{"formula": "hexagonal Zn(0001)/orthorhombic In4Te3(010) stack", "xc": "r2SCAN+rVV10", "remark": "this method failed a lab check: work of separation", "separation work [J m-2]": 0.33}